Simulation summary

LC-ωPBE run on Y2GeMoO8 [I-4] (remark: doubtful: the cell is unstable against strain in DFT) finished: elastic modulus C11 = 265.0 GPa, elastic modulus C12 = 145.5 GPa, elastic modulus C13 = 91.76 GPa, elastic modulus C33 = 241.2 GPa, elastic modulus C44 = 35.29 GPa
PBEsol run on Rb2Li2OBr2 [I4/mmm] finished: elastic modulus C11 = 36.12 GPa, elastic modulus C12 = 36.94 GPa, elastic modulus C13 = 3.76 GPa, elastic modulus C33 = 28.84 GPa, elastic modulus C44 = 5.80 GPa
PBEsol run on RuAuZnSn [F-43m, cubic] (remark: doubtful: the cell is unstable against strain in DFT) finished: elastic modulus C11 = 127.2 GPa, elastic modulus C12 = 174.8 GPa, elastic modulus C44 = 42.38 GPa
PBEsol run on Ag3AuInSn [P3m1, trigonal] (remark: doubtful: the cell is unstable against strain in DFT) finished: elastic modulus C11 = 112.2 GPa, elastic modulus C12 = 106.3 GPa, elastic modulus C13 = 69.85 GPa, elastic modulus C33 = 141.5 GPa, elastic modulus C44 = 1.21 GPa
PBEsol run on Ga2AlNSb2 [P3m1, trigonal] (remark: doubtful: the cell is unstable against strain in DFT) finished: elastic modulus C11 = 38.05 GPa, elastic modulus C12 = 80.87 GPa, elastic modulus C13 = 42.75 GPa, elastic modulus C33 = 132.7 GPa, elastic modulus C44 = 20.86 GPa
PET-OMAD-S (machine-learned potential) run on IrZnCuGa [F-43m, cubic] (remark: doubtful: the cell is unstable against strain in DFT) finished: elastic modulus C11 = 161.0 GPa, elastic modulus C12 = 176.6 GPa, elastic modulus C44 = 87.03 GPa
SevenNet-0 (machine-learned potential) run on Rb2CsIrO6 [Fm-3m, cubic] (remark: doubtful: the cell is unstable against strain in DFT) finished: elastic modulus C11 = 57.21 GPa, elastic modulus C12 = 9.74 GPa, elastic modulus C44 = -22.47 GPa
PET-OMAD-S (machine-learned potential) run on ZrNbMo2Ge2 [P4mm, tetragonal] (remark: doubtful: the cell is unstable against strain in DFT) finished: elastic modulus C11 = 199.7 GPa, elastic modulus C12 = 218.1 GPa, elastic modulus C13 = 95.80 GPa, elastic modulus C33 = 347.1 GPa, elastic modulus C44 = 49.53 GPa